Simulation summary

Q: What does r2SCAN ΔSCF give for an In atom (neighbours O at 2.04, 2.06, 2.07 and 2.12 Å; nearest metal Zn at 3.31 Å; 2.55 Å from the defect) at an O vacancy (charge +2; the missing O was bonded to 3 In and 1 Ga; nearest metals Ga at 2.1 Å, In at 2.4 Å, In at 2.4 Å, In at 2.6 Å and In at 3.1 Å) in low-density non-crystalline InGaZnO₄ (mass density 5.53 g/cm³) (remark: not checked against measurements; a learned potential made the glass; without the cell's charged background, about 0.2 eV higher per unit of positive charge)?
A: The In 3d XPS binding energy shift vs. the mean over In atoms in the defect-free film is 0.80 eV.